Calculated properties

Calculations on Pca2₁ Hf₀.₅Zr₀.₅O₂ (uniform switching with polar-spacer interchange, (001) film, ε_biax = 0%, one quasirandom Hf₁₆Zr₁₆O₆₄ cell) with DFT (PBEsol) (remark: not checked against measurements) yield a switching barrier of 61.7 meV per formula unit and a spontaneous polarization (half the charge switched along c) of 54.5 μC/cm².
With r2SCAN meta-GGA, we obtain for polar orthorhombic (Pca21) ZrO₂ with Mg on 3.12% of the cation sites and compensating vacancies on 1.56% of the O sites (uniform switching with polar-spacer interchange, (001) film, ε_biax = -2%, one quasirandom Zr₃₁MgO₆₃ cell) (remark: not checked against measurements) a switching barrier of 46.8 meV per formula unit, an energy of the reversed state relative to the start, with the dopants left in place of 25.0 meV per formula unit and a spontaneous polarization (half the charge switched along c) of 54.4 μC/cm².
Calculations on Pca2_1 ZrO₂:Sn with 3.12% Sn on the cation sublattice and 1.56% uncompensated O vacancies on the O sublattice (zero stress, single Zr₃₁SnO₆₃ SQS cell, homogeneous polarization switching with polar and spacer layers interchanged) with DFT (PBEsol) (remark: not checked against measurements) yield a switching barrier of 46.6 meV per formula unit, an energy of the reversed state relative to the start, with the dopants left in place of 20.5 meV per formula unit and a spontaneous polarization (half the charge switched along c) of 51.7 μC/cm².
Calculations on polar orthorhombic (Pca21) ZrO2 with Al on 6.25% of the cation sites and compensating vacancies on 1.56% of the O sites ((001) film at +2% biaxial strain, one quasi-random Zr30Al2O63 cell, uniform polarization reversal with oxygen crossing the cation planes, through Pbcm) with HSE06 on r²SCAN+rVV10 geometries (remark: not checked against measurements; the polar phase is strongly distorted) yield a switching barrier of 192.5 meV per formula unit.